DFT results

trigonal Sr2MnI6 (space group P-31m) / rVV10 / formation energy -1.6 eV per atom
monoclinic Ba2Cu2O3 (space group C2/m) / MACE-MPA-0+D3(BJ) (machine-learned potential) / shear modulus (Hill average) 14.13 GPa / Young's modulus (Hill average) 38.35 GPa / Poisson's ratio (Hill average) 0.357 / longitudinal speed of sound in a polycrystal 3.554 km/s / transverse speed of sound in a polycrystal 1.674 km/s / elastic Debye temperature 202.8 K